First-principles data

Calculations on Zr substituting for Ti (ZrTi) in TiRh<sub>5</sub> (Cmmm, no. 65) (1 in 6) with r2SCAN+rVV10 yield a N(E) within ~0.4 eV of E<sub>F</sub> of 0.974 states/eV per atom. With r2SCAN, we obtain for Ta substituting for Ti (TaTi) in ZrTi<sub>2</sub>Te<sub>6</sub> (P-31m, no. 162) (1 in 6) a N(E) within ~0.4 eV of E<sub>F</sub> of 0.441 states/eV per atom. With PBEsol, we obtain for a neutral Al-site vacancy (VAl) in Au<sub>4</sub>Ag<sub>3</sub>Al (P4/mmm, no. 123) (32-atom cell) a N(E) within ~0.4 eV of E<sub>F</sub> of 0.272 states/eV per atom. Calculations on Hg substituting for Ag in AgBiF5 (C2/c) (1 in 4) with WC yield a N(E) within ~0.4 eV of E<sub>F</sub> of 0.209 states/eV per atom. Calculations on Sn substituting for Sb (SnSb) (8-fold site) in CuZr<sub>2</sub>Sb<sub>3</sub> (P-4m2, no. 115) (1 in 12) with PBEsol yield a N(E) within ~0.4 eV of E<sub>F</sub> of 0.587 states/eV per atom. Calculations on Bi substituting for Se (BiSe) (site 3 of 4) in TaMo<sub>3</sub>Se<sub>8</sub> (P-6m2, no. 187) (3.12% Bi) with vdW-DF-C09 yield a N(E) within ~0.4 eV of E<sub>F</sub> of 0.300 states/eV per atom. With rev-vdW-DF2, we obtain for TiNbWAl<sub>5</sub> (P4/mmm, no. 123) a N(E) within ~0.4 eV of E<sub>F</sub> of 0.585 states/eV per atom. With PBEsol, we obtain for a neutral Nb-site vacancy (VNb) (site 2 of 3) in TiNb<sub>5</sub>Mo<sub>6</sub> (Immm, no. 71) (24-atom cell) a N(E) within ~0.4 eV of E<sub>F</sub> of 0.946 states/eV per atom. Calculations on Zr<sub>6</sub>C<sub>4</sub>NO (C2/m, no. 12) with HISS yield a N(E) within ~0.4 eV of E<sub>F</sub> of 0.199 states/eV per atom and a ΔH<sub>mix</sub> relative to Zr<sub>6</sub>C<sub>5</sub>O (C2/m) and Zr<sub>6</sub>N<sub>5</sub>O (C2/m) of -27.56 meV/atom. With r2SCAN+D3(BJ), we obtain for a neutral Pt vacancy (site 1 of 3) in V2Pt3Se5Te5 (P1) (30-atom cell) a N(E) within ~0.4 eV of E<sub>F</sub> of 0.343 states/eV per atom, a degree of spin polarisation around E<sub>F</sub> of 30.94 %, a net μ<sub>spin</sub> per cell of 3.236 Bohr magnetons and a maximum spin magnetic moment on a single atom of 1.354 Bohr magnetons. Calculations on Bi substituting for Sb (BiSb) (site 1 of 2) in Sr<sub>8</sub>Sb<sub>5</sub>Te (I-4, no. 82) (1 in 10) with r2SCAN+SOC yield a N(E) within ~0.4 eV of E<sub>F</sub> of 0.452 states/eV per atom. Calculations on a neutral Ni antisite on the Cu site (NiCu) in ZrNi<sub>4</sub>Cu (F-43m, no. 216) (24-atom cell) with r2SCAN+rVV10 yield a N(E) within ~0.4 eV of E<sub>F</sub> of 0.768 states/eV per atom. Calculations on Se substituting for Te (SeTe) (4-fold site) in Ir<sub>3</sub>Te<sub>8</sub> (R-3, no. 148) (1 in 32) with PBEsol yield a N(E) within ~0.4 eV of E<sub>F</sub> of 0.326 states/eV per atom. With r2SCAN+rVV10, we obtain for a neutral Ti antisite on the Pd site (TiPd) in TiPdNi<sub>4</sub> (F-43m, no. 216) (24-atom cell) a N(E) within ~0.4 eV of E<sub>F</sub> of 0.863 states/eV per atom. With v2-sregTM, we obtain for La<sub>8</sub>SbP<sub>3</sub>Te<sub>4</sub> (R-3m, no. 166) a N(E) within ~0.4 eV of E<sub>F</sub> of 0.427 states/eV per atom. With r2SCAN, we obtain for Si substituting for Sn (SiSn) in SnGe<sub>3</sub> (R-3m, no. 166) (1 in 8) a N(E) within ~0.4 eV of E<sub>F</sub> of 0.053 states/eV per atom. With N12, we obtain for NbPt12Zn3 (P4/mmm) a N(E) within ~0.4 eV of E<sub>F</sub> of 0.689 states/eV per atom. With LDA, we obtain for Hf<sub>3</sub>Ta<sub>3</sub>W<sub>2</sub>C<sub>8</sub> (P2/m, no. 10) a N(E) within ~0.4 eV of E<sub>F</sub> of 0.305 states/eV per atom. Calculations on In substituting for Al (InAl) in Ca<sub>2</sub>Pd<sub>4</sub>AlGe<sub>3</sub> (P-4m2, no. 115) (1 in 4) with r2SCAN yield a N(E) within ~0.4 eV of E<sub>F</sub> of 0.484 states/eV per atom. Calculations on Cl substituting for S (Cl<sub>S</sub>) (site 4 of 4) in Zr<sub>2</sub>TiVS<sub>8</sub> (P2/m, no. 10) (1 in 16) with r2SCAN+rVV10 yield a N(E) within ~0.4 eV of E<sub>F</sub> of 0.161 states/eV per atom, a degree of spin polarisation around E<sub>F</sub> of 87.77 %, a net μ<sub>spin</sub> per cell of 3 Bohr magnetons and a maximum spin magnetic moment on a single atom of 1.654 Bohr magnetons. With rev-vdW-DF2, we obtain for a neutral Al vacancy (site 3 of 3) in SrAl12 (I4/mmm) (52-atom cell) a N(E) within ~0.4 eV of E<sub>F</sub> of 0.414 states/eV per atom. With PBEsol, we obtain for Ag<sub>3</sub>SiTe<sub>4</sub> (I-42m, no. 121) a N(E) within ~0.4 eV of E<sub>F</sub> of 0.471 states/eV per atom. With PBEsol+SOC, we obtain for Pd substituting for Ir in UIrSi3 (I4mm) (1 in 5) (remark: doubtful) a N(E) within ~0.4 eV of E<sub>F</sub> of 1.237 states/eV per atom, a net μ<sub>spin</sub> per cell of 7.916 Bohr magnetons, a maximum spin magnetic moment on a single atom of 1.536 Bohr magnetons and a largest orbital moment magnitude on any atom of 1.894 Bohr magnetons. With r2SCAN, we obtain for La substituting for Y in YCuP (I41md) (1 in 10) a N(E) within ~0.4 eV of E<sub>F</sub> of 0.394 states/eV per atom. With rev-vdW-DF2, we obtain for TiMo<sub>3</sub>Se<sub>2</sub>Te<sub>6</sub> (P3m1, no. 156) a N(E) within ~0.4 eV of E<sub>F</sub> of 0.328 states/eV per atom. With TM, we obtain for SnGe<sub>4</sub>Si<sub>9</sub> (R3m, no. 160) a N(E) within ~0.4 eV of E<sub>F</sub> of 0.090 states/eV per atom. Calculations on Cd substituting for Al (CdAl) in NbCo<sub>3</sub>Al<sub>2</sub> (P4/mmm, no. 123) (1 in 8) with HSE06 yield a N(E) within ~0.4 eV of E<sub>F</sub> of 0.413 states/eV per atom. With vdW-DF-cx, we obtain for Ta<sub>2</sub>CN (P-6m2, no. 187) a N(E) within ~0.4 eV of E<sub>F</sub> of 0.506 states/eV per atom. With PBEsol, we obtain for Ta<sub>5</sub>MoCo<sub>4</sub> (P4/mmm, no. 123) a N(E) within ~0.4 eV of E<sub>F</sub> of 1.117 states/eV per atom. Calculations on Ba<sub>2</sub>Sr<sub>3</sub>In<sub>5</sub>Sn (P-6m2, no. 187) with HSE06 yield a N(E) within ~0.4 eV of E<sub>F</sub> of 0.311 states/eV per atom. With PBEsol, we obtain for a neutral Cr-site vacancy (VCr) in CrTi<sub>2</sub>ZrN<sub>4</sub> (I4/mmm, no. 139) (32-atom cell) a N(E) within ~0.4 eV of E<sub>F</sub> of 0.396 states/eV per atom, a degree of spin polarisation around E<sub>F</sub> of 11.15 %, a net μ<sub>spin</sub> per cell of 6.798 Bohr magnetons and a maximum spin magnetic moment on a single atom of 2.060 Bohr magnetons. With PBEsol, we obtain for a neutral Hf vacancy in Hf2Zr2Al3 (Cmmm) (28-atom cell) a N(E) within ~0.4 eV of E<sub>F</sub> of 0.688 states/eV per atom.